DFT results

Task: estimate the HSE06 result for the Tl2Cu2SnSe4 (1 1 0) surface [Fmm2] (4.0 Å slab).
Answer: surface energy γ 0.19 J m⁻²

Q: What does PBEsol give for the Sr3Au2Ga4 (0 1 0) surface [C2/m] (6.7 Å slab)?
A: The surface energy γ is 0.92 J m⁻².

Q: What does vdW-DF3-opt2 give for the La2Co2Ge2N (0 1 0) surface [C2/m] (5.9 Å slab) (remark: doubtful: it includes the strain energy of another functional's geometry)?
A: The surface energy γ is 1.61 J m⁻².

Task: estimate the Stillinger-Weber (force field) result for the Cd2Zn3S2Se3 (11-20) surface [R3m] (8.0 Å slab).
Answer: surface energy γ 0.90 J m⁻²

Task: estimate the rev-vdW-DF2 result for the Ba4SbTe2Br (1 0 0) surface [I4/mmm] (6.9 Å slab) (remark: doubtful: it includes the strain energy of another functional's geometry).
Answer: surface energy γ 0.36 J m⁻²

Task: estimate the r2SCAN result for the (100) surface of ScZr2Zn5 [I4/mmm] (8.9 Å film).
Answer: surface energy γ 1.56 J m⁻²

Task: estimate the PBEsol result for the (11-20) surface of CdInSbS [R3m] (6.6 Å film).
Answer: surface energy γ 0.35 J m⁻²

Q: What does PET-OMat-S (machine-learned potential) give for the LaIr2Al3 (1 1 0) surface [Cmcm] (18.5 Å slab)?
A: The surface energy γ is 1.33 J m⁻².